Simulation summary

[RPBE] Ta_Si at the (112)[1-10] STGB in C11b MoSi2, 1.22 solutes per nm² of boundary (remark: not checked against measurements): minimum E_seg with respect to an equivalent bulk MoSi2 site (negative if bound) = -2.09 eV